{"compound": "baddeleyite (ZrO₂)", "system": "pair made of hydrogen at an interstitial site and fluorine at the oxygen position, charge +1, spin 1/2, on the O site with 3 Zr at a mean 2.09 Å, about C1 symmetry, nucleus: Zr with 6 O at 2.11 to 2.21 Å and 1 F at 2.23 Å, with the most spin", "method": "HSE06", "remark": "hardly checked against measurements for such a metal; this charge is never the stable one; much of the isotropic part may be the PAW potential's error; the isotropic part is numerically unsure by about 3 MHz; the orbital term is left out, and may be large; the isotropic part lacks core polarization", "⁹¹Zr isotropic hyperfine coupling constant [MHz]": 67.1}
{"compound": "ordered Hf₀.₅Zr₀.₅O₂", "space_group": "Pc, #7", "system": "nitrogen at an interstitial site, polar orthorhombic phase, Hf and Zr in alternate (001) planes, charge +2, spin 1/2, about C1 symmetry, nucleus: Zr with 6 O at 2.06 to 2.25 Å and 1 N at 2.16 Å, 2.16 Å from the atom with the most spin", "method": "HSE06", "remark": "the isotropic part is numerically unsure by about 3 MHz; the isotropic part lacks core polarization", "⁹¹Zr isotropic hyperfine coupling constant [MHz]": 5.66}